Simulation summary

We ran DFT-r2SCAN on LiZrSe2 (P-3m1, No. 164) and found that its density of electronic states at εF is 0.40 per eV per atom.
We ran DFT-r2SCAN on Hf6RuSi2 (P-62m, No. 189) and found that its density of electronic states at εF is 1.00 per eV per atom.
We ran DFT-r2SCAN on LaRhPt2Ga4 (R-3m, No. 166) and found that its density of electronic states at εF is 0.32 per eV per atom.
We ran r2SCAN+rVV10 on FrZnAmTe3 (Cmcm, No. 63) and found that its density of electronic states at εF is 0.41 per eV per atom.
When MnZn6Al (P4/mmm, No. 123) is calculated with DFT-r2SCAN, the density of electronic states at εF is 0.30 per eV per atom.
When ZrPdPtZn (F-43m, No. 216) is calculated with DFT-r2SCAN, the density of electronic states at εF is 0.54 per eV per atom.
We ran DFT-r2SCAN on Sr2Pd3Ga5 (Ibam, No. 72) and found that its density of electronic states at εF is 0.36 per eV per atom.
We ran DFT-r2SCAN on La4GaSi3 (Pmm2, No. 25) and found that its density of electronic states at εF is 0.50 per eV per atom.
We ran DFT-r2SCAN on Pd12Cu5Au (C2/m, No. 12) and found that its density of electronic states at εF is 1.09 per eV per atom.
When SrMgRh4 (F-43m) is calculated with DFT-r2SCAN, the density of electronic states at εF is 1.11 per eV per atom.
When Ag6AuBi (P4/mmm, No. 123) is calculated with DFT-r2SCAN, the density of electronic states at εF is 0.27 per eV per atom.
When Y3ZnIn3 (C2/m) is calculated with DFT-r2SCAN, the density of electronic states at εF is 0.47 per eV per atom.
We ran DFT-r2SCAN on Eu3Pd4As4 (Pmmm, No. 47) and found that its density of electronic states at εF is 0.69 per eV per atom.
We ran DFT-r2SCAN on Ag5AsO6 (C2/m, No. 12) and found that its density of electronic states at εF is 0.42 per eV per atom.
When NbNi6Zn5 (P2/m, No. 10) is calculated with DFT-r2SCAN, the density of electronic states at εF is 0.44 per eV per atom.
We ran DFT-r2SCAN on YThPt6 (P4/mmm, No. 123) and found that its density of electronic states at εF is 0.37 per eV per atom.
When BaMg3Pt (Pm-3m, No. 221) is calculated with DFT-r2SCAN, the density of electronic states at εF is 0.46 per eV per atom.
We ran DFT-r2SCAN on TaFeSi (P21/m, No. 11) and found that its density of electronic states at εF is 0.51 per eV per atom.
When ZrCu7In5 (Imm2, No. 44) is calculated with DFT-r2SCAN, the density of electronic states at εF is 0.30 per eV per atom.
We ran DFT-r2SCAN on MgAg5 (Amm2) and found that its density of electronic states at εF is 0.28 per eV per atom.
We ran r2SCAN+rVV10 on Y8As3Se4 (C2/m) and found that its density of electronic states at εF is 0.39 per eV per atom.
We ran DFT-r2SCAN on Y3Co6Sn5 (Immm, No. 71) and found that its density of electronic states at εF is 0.64 per eV per atom.
When GeV2S4 (C2/m, No. 12) is calculated with DFT-r2SCAN, the density of electronic states at εF is 0.14 per eV per atom.
When Y5Rh2Au2 (Cmce, No. 64) is calculated with DFT-r2SCAN, the density of electronic states at εF is 0.72 per eV per atom.